{"compound": "Ta10SiGe", "space_group": "C2/m", "method": "PET-OMat-S (machine-learned potential)", "K0 [GPa]": 184}
{"compound": "CaPN", "space_group": "P21/m", "method": "DFT-LDA", "average volume per atom [Å3/atom]": 15.9}